First-principles data

HF* → F* + H* on F-precovered Mo(110) (10.7 F atoms/nm²), periodic surface cell of 1.12 square nanometres by RPBE//rev-vdW-DF2 (remark: the layer has a lower arrangement that the search missed; the layer rearranges into a higher form than its reference, and a lower one may exist; any barrier to entering the layer is left out) → E_TS − E(gas-phase reactant) 0.41 eV
reaction Ru(PhEt)(chd)* → Ru(cyclo[C(CHCH3)CHCHCHCHCH])(chd)* + H* on Ru(0001), PhEt: ethylbenzene, chd: 1,3-cyclohexadiene by RPBE//rev-vdW-DF2 → E_TS − E(gas-phase reactant) 0.84 eV
the reaction Co(Me-amd)2* → Co(CH3NC(CH3)NCH2)(Me-amd)* + H* on Co/Si-terminated CoSi(100) precovered with 6.4 Cl per nm², 1.56 nm² cell, Me-amd: N,N'-dimethylacetamidinate by RPBE//rev-vdW-DF2 → E_TS − E(gas-phase reactant) 2.63 eV
SiH3Cl_ad → SiH3_ad + Cl_ad on PtSi (011) (Si-terminated, axes b < a < c) by RPBE//rev-vdW-DF2 → E_TS − E(gas-phase reactant) 0.88 eV
HCN(ads) → CN(ads) + H(ads) on Si-terminated tetragonal MoSi2(112) by RPBE//rev-vdW-DF2 → E_TS − E(gas-phase reactant) 0.35 eV
reaction Cu(acac)2* → Cu(CH3C(O)CHC(CH2)O)(acac)* + H* on Al-terminated θ-CuAl2(001) precovered with 2.7 CH3CH(CH2)CH3 per nm², 1.83 nm² cell, acac: acetylacetonate by rev-vdW-DF2 (remark: this method missed its lab check on clean surfaces' barriers; the surface itself rearranges; the search may have missed a lower arrangement of the layer) → E_TS − E(gas-phase reactant) -2.96 eV
surface reaction AlBr_ad → Al_ad + Br_ad on the Al termination of Al3Ta(110) by r2SCAN+rVV10//rev-vdW-DF2 (remark: the same calculation in rev-vdW-DF2 missed its lab check; the saddle is mainly another motion than the bond's breaking) → E_TS − E(gas-phase reactant) -1.72 eV
Co(CH2CHCH2)(CO)3* → Co(CH2CHCH2)(CO)2* + CO* on Si-terminated CoSi2(111) by rev-vdW-DF2 (remark: this method missed its lab check) → E_TS − E(gas-phase reactant) -0.29 eV
the reaction SiCl3N(C(CH3)(NCH3))(CH3)* → Me-amd* + SiCl3* on Si-terminated MnP-type RhSi(011) (axes b < a < c), Me-amd: N,N'-dimethylacetamidinate by optB88-vdW//rev-vdW-DF2 (remark: the same calculation in rev-vdW-DF2 missed its lab check; a lower path, on which other bonds change too, may exist; only an estimate, as no saddle converged) → E_TS − E(gas-phase reactant) -0.01 eV
SiHCl3(ads) → SiHCl2(ads) + Cl(ads) on the Rh(211) surface by RPBE//rev-vdW-DF2 (remark: it probably has a faster way to split; the saddle is mainly another motion than the bond's breaking; further bonds break past the saddle) → E_TS − E(gas-phase reactant) 0.40 eV
the reaction (CH3)3CNH2* → CH3C(CH2)(CH3)NH2* + H* on Ir(111) precovered with 11.6 F per nm², 1.03 nm² cell by optB88-vdW//rev-vdW-DF2 (remark: the same calculation in rev-vdW-DF2 missed its lab check on clean surfaces' barriers; any barrier to entering the layer is left out) → E_TS − E(gas-phase reactant) -2.99 eV
splitting of chemisorbed SiClI3 into adsorbed SiClI2 and an iodine adatom on Si-terminated TaSi2(10-12) by RPBE//rev-vdW-DF2 → E_TS − E(gas-phase reactant) 0.56 eV
splitting of chemisorbed SiFI3 into adsorbed SiFI2 and an iodine adatom on Si-terminated NbSi2(10-12) by RPBE//rev-vdW-DF2 → E_TS − E(gas-phase reactant) 0.37 eV
Al–I bond scission in Al(Me-amd)I2* yielding Al(Me-amd)I* + I* on the Al/Co termination of CoAl(110), Me-amd: N,N'-dimethylacetamidinate by optB88-vdW//rev-vdW-DF2 (remark: the same calculation in rev-vdW-DF2 missed its lab check) → E_TS − E(gas-phase reactant) -3.27 eV
reaction Ni(CH2CHCH2)(Cp)* → Ni(cyclo[CCHCHCHCH])(CH2CHCH2)* + H* on Al/Ni-terminated NiAl(110) by RPBE//rev-vdW-DF2 → E_TS − E(gas-phase reactant) 1.50 eV
reaction C6H6* → cyclo[CCHCHCHCHCH]* + H* on Si-terminated C49-TiSi2(021) (axes a < c < b) by RPBE//rev-vdW-DF2 → E_TS − E(gas-phase reactant) 1.65 eV
the reaction SiH3OC(CH3)(CHC(CH3)(O))* → SiH2OC(CH3)(CHC(CH3)(O))* + H* on Si-terminated IrSi(011) (axes b < a < c) by r2SCAN+rVV10//rev-vdW-DF2 (remark: the same calculation in rev-vdW-DF2 missed its lab check; the saddle has no imaginary mode on a rigid slab; it probably has a faster way to split; the saddle is mainly another motion than the bond's breaking; the top lies below the separated reactants or products) → E_TS − E(gas-phase reactant) -2.22 eV